First-principles data

[transition-state theory on HSE06-D3(BJ)//r2SCAN+rVV10 with a ωB97M-V cluster correction] otherwise H-covered Si(110), reaction Si2H6(g) → SiH3* + SiH3* (dissociative adsorption) at two bonded surface atoms (bare Si and bare Si), 1.25 nm² cell (remark: r2SCAN+rVV10 missed its lab check on barriers): log10 of the rate in s⁻¹ per unoccupied site for gas-phase reactant at 1 Torr crossing the barrier at 400 °C = 1.1, log10 of the rate in s⁻¹ per unoccupied site for gas-phase reactant at 1 Torr crossing the barrier at 600 °C = 1.3, log10 of the rate in s⁻¹ per unoccupied site for gas-phase reactant at 1 Torr crossing the barrier at 800 °C = 1.5, log10 of the rate in s⁻¹ per unoccupied site for gas-phase reactant at 1 Torr crossing the barrier at 1000 °C = 1.6, log10[k(400 °C)/s⁻¹], starting from the adsorbed state = 8.3, log10[k(600 °C)/s⁻¹], starting from the adsorbed state = 9.3
[transition-state theory on RPBE//r2SCAN+rVV10] amorphous SiO₂ with a surface OH density of 4.1 nm⁻², etch step (*O)3Si(OH) + H2O(g) → (*O)2Si(OH)2 + *OH (H2O breaking the Si-O back bond, with a neighbouring group of the surface as the proton's relay), scission of the 1.65 Å bond at the Si with starting Si-O bonds of 1.59, 1.62, 1.64 and 1.65 Å, in-plane cell area 1.45 nm² (remark: r2SCAN+rVV10 missed its lab check on barriers; a higher saddle may lie on the way; one patch of a glass that a learned potential made; one site of one small amorphous model; the surface is metastable, as it has a lower form): log10 of the forward rate per vacant site (s⁻¹) from the gas at a reactant partial pressure of 1 Torr and 25 °C = -21.1, log10 of the forward rate per vacant site (s⁻¹) from the gas at a reactant partial pressure of 1 Torr and 250 °C = -11.5, log10 of the forward rate per vacant site (s⁻¹) from the gas at a reactant partial pressure of 1 Torr and 600 °C = -6.3, log base 10 of the per-second reaction rate constant of the adsorbed species at 25 °C = -15.4, log base 10 of the per-second reaction rate constant of the adsorbed species at 250 °C = -3.8, log base 10 of the per-second reaction rate constant of the adsorbed species at 600 °C = 2.3
[transition-state theory on RPBE//r2SCAN+rVV10] adsorbate-free Si(001)-(2×1), reaction SiH3CH3(g) → SiH2CH3* + H* (dissociative adsorption) at neighbouring atoms of two dimers in one row (bare Ge and bare Ge), slab model with a 2.36 nm² lateral cell (remark: r2SCAN+rVV10 missed its lab check on barriers; a state with two lone dangling bonds may have a lower, spin-polarized form): log10 of the rate in s⁻¹ per unoccupied site for gas-phase reactant at 1 Torr crossing the barrier at 400 °C = -3.8, log10 of the rate in s⁻¹ per unoccupied site for gas-phase reactant at 1 Torr crossing the barrier at 600 °C = -2.4, log10 of the rate in s⁻¹ per unoccupied site for gas-phase reactant at 1 Torr crossing the barrier at 800 °C = -1.5, log10 of the rate in s⁻¹ per unoccupied site for gas-phase reactant at 1 Torr crossing the barrier at 1000 °C = -0.9